Crystal  Symmetry  System  Method  Remark  Result
amorphous In-Ga oxide (In:Ga = 1:5)  -  In atom (bonded to 5 O; 3.81 Å from the defect) at an O vacancy (charge 0; the missing O was bonded to 2 In and 2 Ga; nearest metals Ga at 1.0 Å, Ga at 2.2 Å, In at 2.2 Å, In at 2.8 Å and Ga at 3.2 Å)  r2SCAN  not checked against measurements; a learned potential made the glass; with the core hole its sign may differ  initial-state indium 1s core-electron binding energy minus its mean value in the film without defects -0.45 eV; initial-state chemical shift of the In 1s XPS binding energy from the same atom's defect-free value 0.14 eV
bare Cu(111) slab  -  Br atom (bonded to 3 Cu of the surface; one of 3 alike) of reacted SbBr3 (split into Sb (on Cu) and 3 × Br (on Cu)), 1.14 nm⁻² coverage  r2SCAN ΔSCF on r2SCAN+rVV10 geometries  not checked against measurements; other products may be lower  BE(Br 3d5/2) + Φ(adsorbate-free surface) − BE(Br 3d5/2, Br bonded to Sb in SbBr₃ gas) -2.32 eV; Br 3d5/2 BE shift, initial-state part (adsorbate-free surface WF added, reference: Br bonded to Sb in gas-phase SbBr₃) 0.23 eV; electronic relaxation part of the work-function-corrected bromine 3d5/2 XPS shift vs. Br attached to Sb in SbBr₃ vapour (Φ of the adsorbate-free surface added) -2.55 eV
Al(hfac)I adsorbed on Al/Cu-terminated θ-CuAl2(101)  -  hfac: hexafluoroacetylacetonate  optB88-vdW//rev-vdW-DF2  the same calculation in rev-vdW-DF2 missed its lab check  E_f relative to solid Al and gas-phase HI, H₂O, CH₄, HF and H₂ molecules 4.56 eV
GaAs  #216  Sn_Ga at the Ga core of the 90° Shockley partial dislocation, Burgers vector 1/6⟨112⟩, line along ⟨110⟩, glide plane (111), core structure: glide set, with the double-period reconstruction, one defect per 16.0 Å of line  HSE06 on r2SCAN geometries  the same calculation in r2SCAN missed its lab check in Si; includes the potential of a charged line, which depends on the cell  dislocation binding energy for a Fermi level 0.45 eV above the valence band maximum, positive if attractive 0.81 eV; dislocation binding energy for a Fermi level 1.19 eV above the valence band maximum, positive if attractive 0.81 eV
a 3-atom Bi cluster on a free monolayer of MoS2, with one top S in 16 missing  -  lowest heaped or upright form  r2SCAN+rVV10  -  smallest Bi-Bi separation within the cluster 2.78 Å; shortest distance to a surface S atom 2.67 Å; sum of the Bader charges of the cluster atoms 0.63 e; cluster net spin magnetic moment from Hirshfeld analysis 0.6 Bohr magnetons; E_adh, frozen free-cluster reference (positive = bound) 3.01 eV
a-InZnO (In:Zn = 1:5)  -  Zn atom (bonded to 4 O; 2.53 Å from the defect) at an O vacancy holding two H (charge +2; as one H on metal and a hydroxyl; the missing O was bonded to 4 Zn; nearest metals Zn at 1.9 Å, Zn at 2.0 Å, Zn at 2.2 Å, Zn at 2.4 Å and Zn at 2.7 Å)  r2SCAN  not checked against measurements; a learned potential made the glass; without the cell's charged background, about 0.2 eV higher per unit of positive charge; with the core hole its sign may differ  initial-state zinc 1s core-electron binding energy minus its mean value in the film without defects -0.40 eV; initial-state chemical shift of the Zn 1s XPS binding energy from the same atom's defect-free value -0.12 eV
cyclo[C(CH₂CH₃)(SiI₂)CHCHCHCH]* → cyclo[C(CH₂CH₃)(SiI)CHCHCHCH]* + I* on the Ni/Si-terminated NiSi(010) surface (axes b < a < c)  -  -  r2SCAN+rVV10//rev-vdW-DF2  the same calculation in rev-vdW-DF2 missed its lab check  intrinsic activation energy of the surface step, from the adsorbed reactant 0.31 eV
clean bixbyite Y₂O₃(111) surface  -  etch step *Y + *OH + HBr(g) → *Y-Br + H2O(g) (HBr turning OH into H2O; once the site has reacted with 1 HBr), cell area 1.94 nm²  r2SCAN+rVV10  not checked against measurements  adsorption energy ΔE_ads of the unreacted species (more negative = more strongly bound) -0.34 eV; E(separated products) − E(separated reactants) -0.38 eV; reaction energy from separated reactants to adsorbed products -1.03 eV; E_des of the gaseous product 0.65 eV
O₂(ad) → 2 O(ad) on the Me-amd-precovered Rh(111) surface, 2.5 Me-amd per nm²  -  1.57 nm² cell, Me-amd: N,N'-dimethylacetamidinate  harmonic transition-state theory on r2SCAN+rVV10//rev-vdW-DF2  the same calculation in rev-vdW-DF2 missed its lab check on clean surfaces' barriers; any barrier to entering the layer is left out; the slab's lower magnetic state isn't used  log10 of the reactive sticking coefficient at 300 °C, neglecting site blocking by the layer 0.0
a-In–Ga–Zn–O with cation ratio In:Ga:Zn = 4:2:3  -  O atom (neighbours Zn at 1.89 Å (which has 4 O), In at 2.20 Å (3 O), In at 2.21 Å (6 O), In at 2.25 Å (6 O); 3.64 Å from the defect) at an O vacancy holding one H (charge 0; as H on metal; the missing O was bonded to 2 In and 1 Zn; nearest metals Zn at 1.9 Å, In at 1.9 Å, In at 2.9 Å, In at 2.9 Å and Ga at 3.2 Å)  LAK on r2SCAN geometries  not checked against measurements; a learned potential made the glass; this form is never the stable one in HSE06  ¹⁷O a_iso -53.5 MHz; smallest-magnitude ¹⁷O A-tensor principal component -39.1 MHz; ¹⁷O hyperfine principal value (intermediate in magnitude) -39.3 MHz; ¹⁷O hyperfine tensor eigenvalue of greatest magnitude -82.1 MHz
reaction NO* → N* + O* on Si/Ti-terminated C54-TiSi2(131) (axes a < b < c)  -  -  rev-vdW-DF2  not checked against measurements  ΔrE for separately adsorbed species -3.15 eV
supported Mg_6 cluster on bare TiC(100)  -  prior to any reaction with the substrate  RPBE  the same calculation in r2SCAN+rVV10 missed its lab check; a larger cell may hold a lower, longer shape  energy difference between heaped or upright and flat-lying structures (former minus latter) 0.65 eV
bare amorphous Al₂O₃ surface  -  reaction AlCl3(py)* + pyridine(g) → AlCl3(py)2* (py = pyridine) at a top Al atom (originally bonded to 3 O), 1.11 nm² supercell  r2SCAN+rVV10  not checked against measurements; a state may be metastable; crowded by its periodic images; one patch of a glass that a learned potential made  reaction energy of the ligand's uptake -0.59 eV
H₂O₂ oxidation of the Si-Si bond in SiH₃-SiH₃, a cluster model of silicon, in water  -  pathway other than the lowest located, oxidation via two or more elementary steps, 4 additional waters treated explicitly, 1 molar etchant  DLPNO-CCSD(T)/CBS//B3LYP-D4 plus ωB97M-V/SMD solvation  this method missed its lab check  Gibbs free energy of activation ΔG‡ at 25 °C for the greatest climb from the reactants or any previously reached minimum 127.6 kJ mol⁻¹
a single Nb adatom on Ta(110)  -  -  r2SCAN+rVV10  functionals disagree on its spin  minimum adatom–Ta distance in the ground-state adsorption geometry 2.58 Å; vertical distance above the outermost atom of the clean surface, at the minimum-energy site 1.87 Å; Bader charge at the preferred adsorption site -0.07 e; Hirshfeld spin moment (absolute value) of the adsorbed atom at its global-minimum adsorption site 1.18 Bohr magnetons
amorphous Si₂N₂O surface terminated with 1.7 NH₂, 3.4 OH and 3.4 NH groups per nm²  -  band of the O-H stretch of weakly hydrogen-bonded OH bonded to Si (one mode per cell), 1.2 nm² surface cell  PBEsol  such values missed their lab check in r2SCAN+rVV10; one small patch, and a learned potential made the glass  harmonic vibrational frequency 3457 cm⁻¹
a-In–Ga–Zn–O with cation ratio In:Ga:Zn = 2:1:2  -  Zn atom (bonded to 4 O; 3.40 Å from the defect) at an O vacancy (charge 0; the missing O was bonded to 2 In and 1 Ga; nearest metals In at 1.5 Å, In at 2.0 Å, Ga at 2.1 Å, Ga at 3.2 Å and Zn at 3.4 Å)  r2SCAN  not checked against measurements; a learned potential made the glass; with the core hole its sign may differ  initial-state zinc 1s core-electron binding energy minus its mean value in the film without defects -0.01 eV; initial-state chemical shift of the Zn 1s XPS binding energy from the same atom's defect-free value 0.31 eV
Ni_2/CH₃–Si(111) (one CH₃ on each top-layer Si atom)  -  minimum-energy configuration found, non-reacted with the surface  rev-vdW-DF2  the same calculation in r2SCAN+rVV10 missed its lab check; an atom lies within the surface; may include a change of the surface itself; the lowest form lies wholly beneath the top layer; a much lower form may have been missed; the program warned about an electronic state; the flat form isn't level  mean adsorption energy per atom relative to free atoms (positive = exothermic) 4.11 eV
C  #227  tin on a lattice site next to hydrogen in an interstitial position (Sn_C–Hᵢ), lowest formation energy configuration for each q  HSE06  -  lowest diagonal component of the elastic dipole tensor in its principal axes, for charge state +1 and a Fermi level at the valence band edge (positive if it swells the crystal) 43.3 eV; middle of the three eigenvalues of the elastic dipole P, charge state q = +1, Fermi level pinned at the VBM, P > 0 for expansion 60.4 eV; largest principal value of the elastic dipole tensor in charge state +1 with the Fermi level at the VBM (positive for lattice expansion) 60.4 eV
antipolar orthorhombic (Pbca) Hf0.5Zr0.5O2 with Lu on 6.25% of the cation sites and compensating vacancies on 1.56% of the O sites  -  clamped to the polar phase's (001) plane at +2% biaxial strain, in its own lowest orientation, one quasi-random Hf15Zr15Lu2O63 cell  PBEsol  not checked against measurements  energy relative to the polar o-phase (Pca2_1) film -20.7 meV per formula unit
one added water molecule (whole or as two hydroxyls) in amorphous Ga-Zn oxide (Ga:Zn = 5:1)  -  at a site beside a void where it rests at charge 0 as a whole molecule, with O bonded to Ga at 2.05 Å  HSE06  a learned potential made the glass; not checked against measurements, and a related check on crystals missed; one site in one model; includes a lasting rearrangement of the glass  energy of the dissociated state (two OH groups) relative to the molecular state 0.44 eV
HCl(ads) + O(ads) → OH(ads) + Cl(ads) on Al-terminated Ni₂Al₃(10-11)  -  -  rev-vdW-DF2  -  Cl-H bond length in the transition state (breaking bond) 1.38 Å; H–O distance in the transition state, forming bond 1.57 Å; imaginary frequency of the transition state (magnitude, rigid slab) 57 cm⁻¹; net adsorbate charge at the transition state from Bader analysis -1.81 e; ZPE difference between transition state and initial state 0.01 eV
ZnTe (F-43m) with a substitutional chlorine concentration of 1.1×10²¹ cm⁻³ (6.25% of the tellurium sublattice)  -  non-SOC calculation, ordered array of charge-neutral dopants, undoped r2SCAN+rVV10 cell parameters  TASK on r2SCAN geometries  the same calculation in HSE06 missed its lab check; the sampled k-points may miss some valleys  increase in the absorption threshold energy on adding the same number of electrons to the undoped host in jellium 0.643 eV; electron optical mass in the jellium-doped pure host at equal carrier density 0.301 mₑ; unscreened Drude plasma energy with the dopants replaced by jellium at the same free-electron density 2.26 eV
cubic Sc₂O₃  #206  silver-on-scandium substitution (AgSc), lattice site of multiplicity 8 and Wyckoff letter a, bonded to 6 O, bond lengths averaging 2.12 Å  HSE06  -  nearest-neighbour Ag–O distance, charge state -1 2.20 Å; displacement of Ag from the lattice site in charge state -1 0.00 Å; nearest-neighbour Ag–O distance, charge state -2 2.30 Å; displacement of Ag from the lattice site in charge state -2 0.41 Å
the transition state for diffusion of P into the Si-terminated ZrSi2(021) surface  -  axes c < a < b, 1.6 P atoms/nm², between its most stable site on the surface and that up to 2.58 Å deep  rev-vdW-DF2  rough, as the saddle is mainly a motion of other atoms; the saddle leads to a state with a displaced host atom  wavenumber ν̃ of the lower of two localised P modes across the path in a static lattice 358 cm⁻¹; ν⊥(P) (higher of two modes perpendicular to the path, fixed host) 379 cm⁻¹
Ge  -  cobalt on a lattice site (CoGe), at the measured lattice, charge -2, spin 3/2, about Td symmetry, nucleus: Co with 4 Ge at 2.35 to 2.36 Å, part of the defect and with the most spin  DD-PBE0 on HSE06 geometries  transition-metal guests' couplings missed their lab check; the orbital term is left out, and may be large  ⁵⁹Co isotropic hyperfine parameter a -41.5 MHz; anisotropic ⁵⁹Co hyperfine parameter b (A∥ = a + 2b) 0.00 MHz
gaseous AlH(NHtBu)  -  name: (tert-butylamido)hydridoaluminium  binary-encounter-Bethe (BEB) theory on Hartree-Fock orbitals with an ωB97M-V threshold  this method missed its lab check  σ_max (total electron-impact ionization) 16.4 Å²
amorphous SiO₂ with one OH group per six Si atoms (Si₃₆O₇₅H₆ model)  -  one NO molecule, site of lowest insertion energy in one supercell, nearest atom of the unperturbed glass 3.19 Å from its center, tightest contact N–O 2.99 Å  r2SCAN on r2SCAN+rVV10 geometries  not checked against measurements; the glass is a bond-switching model; the search can miss sites where the gas takes an electron or reacts  solution energy (relative to the free gas, negative if bound) -0.14 eV
cubic CdS  #216  gadolinium-on-cadmium substitution (GdCd), Δμi = 0 for all elements, relative to the elemental phases  rev-vdW-DF2 with HSE06 band edges  the guest's 4f shell is frozen; not checked against measurements  E_form (EF at midgap) -3.06 eV; thermodynamically stable charge state at EF = E_VBM + Eg/2 1 e
O vacancy with added H and NH2 near the interface of SiO2 on Si(001) (model 2)  -  d_int = 0.8 Å (in Si, from interface #1)  r2SCAN  one site in one model; shallow levels aren't counted; a lower structure may be missing  defect charge stable across the Si bandgap 0.00 e
β-Si3N4  P63/m  Ir on Si's site, charge 0, spin 1/2, about Cs symmetry, nucleus: N with 3 Si at 1.72 Å, 4.41 Å from the atom with the most spin  r2SCAN on HSE06 geometries  in a test radical the isotropic part was over 25% off the all-electron value  ¹⁴N isotropic hyperfine coupling constant 4.41 MHz; ¹⁴N anisotropic hyperfine constant b (A∥ = a + 2b) 0.95 MHz
an intermediate of the gas-phase oxidative addition Mo(CO)5 + HBr → MoHBr(CO)5  -  singlet, with both the old and the new bonds  ωB97X-V  -  bromine–hydrogen distance for the bond that the reaction cleaves 1.47 Å; MBO of the Br–H bond that breaks in the reaction 0.81; distance between the Mo and Br atoms that become bonded in the reaction 2.89 Å; MBO of the Mo–Br bond that forms in the reaction 0.35; distance between the Mo and H atoms that become bonded in the reaction 2.18 Å; MBO of the Mo–H bond that forms in the reaction 0.13